DFT results

We ran HSE06 hybrid DFT on the (101̄1) surface of Rb₄CaBr₆ (#167) (outermost layer Rb, subsurface Br, from the bulk band edges) and found that its EA is 1.23 eV.